Simulation summary

formula	method	remark	scatter (one standard deviation) among sites beside voids of the barrier for the easiest single jump of N2 to another position in charge state 0 [eV]
interstitial molecular N2 in amorphous indium zinc oxide (In:Zn = 1:5)	HISS	a learned potential made the glass; not checked against measurements; a lower hop is often missed; one hop doesn't show how mobile it is	0.58